{"compound": "Se", "space_group": "P3₁21", "system": "[0001]–[112̄0] shear strain: +3.6%", "expt.": "unstrained Se (gray, helical chains, P3121): band gap 1.84 eV", "method": "DFT (r2SCAN)", "calculated band gap [eV]": 0.55}
{"compound": "ordered W₀.₇₅Mo₀.₂₅S₁.₅Se₀.₅", "space_group": "P3m1", "method": "PBE0", "calculated band gap [eV]": 1.88}
{"compound": "AuAsPF", "space_group": "P3m1", "system": "lattice parameters set to AuSbPF values", "method": "optB88-vdW", "calculated band gap [eV]": 0.00}
{"compound": "PbRuS4", "space_group": "Cmmm", "method": "DFT-PBEsol", "calculated band gap [eV]": 0.00}
{"compound": "AuCs", "space_group": "Pm3̄m", "expt.": "optical gap 2.6 eV (CsCl type, 298 K)", "method": "HSE06+D3(BJ)", "calculated band gap [eV]": 1.05}
{"compound": "ZnCu₂Zr₃", "space_group": "Fd3̄m", "system": "at p = 6 GPa", "method": "DFT (LDA)", "calculated band gap [eV]": 0.00}
{"compound": "BiSbS₃", "system": "freestanding sheet", "method": "DFT (LDA)", "calculated band gap [eV]": 0.64}
{"compound": "NaLi2Bi3S6", "space_group": "C2/m", "system": "+3% biaxial strain in the (010) plane", "method": "hybrid DFT (HSE06)", "calculated band gap [eV]": 2.05}
{"compound": "ordered Sn₀.₅Ge₀.₅S₀.₅Te₀.₅", "space_group": "Cm", "system": "-1% axial strain in the [010] direction", "method": "WC", "calculated band gap [eV]": 0.38}
{"compound": "AlCdHg₄Sr₂", "space_group": "R3̄m", "system": "lattice parameters set to Sr₂Hg₄CdIn values", "method": "DFT-PBEsol", "calculated band gap [eV]": 0.00}
{"compound": "PbZr₂SiO₈", "space_group": "I4̄m2", "system": "+0.8% axial strain in the [001] direction", "method": "DFT-PBEsol", "calculated band gap [eV]": 2.10}
{"compound": "MnSe", "space_group": "I4̄m2", "expt.": "MnSe (NaCl type, Fm-3m): band gap 2.5 eV", "method": "SCAN", "calculated band gap [eV]": 2.16}
{"compound": "ZnSnO₂", "space_group": "P2₁/m", "method": "DFT (LDA)", "calculated band gap [eV]": 1.25}
{"compound": "MgCaF₄", "space_group": "Cmmm", "system": "uniaxially strained by +3.6% along [100], zero transverse strain", "method": "GW (G0W0 from PBE)", "calculated band gap [eV]": 10.35}
{"compound": "Zn8S7Se", "space_group": "P3m1", "method": "HSE06@PBE", "calculated band gap [eV]": 2.75}
{"compound": "Au2ZnSnSe4", "space_group": "I-42m", "method": "DFT (r2SCAN)", "calculated band gap [eV]": 0.00}